We ran rev-vdW-DF2 on CH₃CC(a) → CH₂CC(a) + H(a) on NiAl(110)-Al/Ni and found that its transition-state C–H bond length for the bond being broken is 1.55 angstrom, its magnitude of the imaginary frequency at the transition state in the rigid-slab approximation is 1016 cm⁻¹, its net Bader charge of the adsorbate at the transition state is -1.73 e and its ΔE_ZPE‡ for the forward reaction is -0.14 eV. We ran rev-vdW-DF2 on the reaction CH3C(CH3)C(CH3)CH3* → CH3C(CH2)C(CH3)CH3* + H* on Ru(0001) and found that its transition-state C–H bond length for the bond being broken is 1.36 angstrom, its magnitude of the imaginary frequency at the transition state in the rigid-slab approximation is 490 cm⁻¹, its net Bader charge of the adsorbate at the transition state is -0.22 e and its ΔE_ZPE‡ for the forward reaction is -0.11 eV.